Calculated properties

Ti3TaIn2 [P4/mmm] / r2SCAN meta-GGA / wavenumber of the lowest-lying optical phonon at the Brillouin zone centre (negative if imaginary) 94.82 1/cm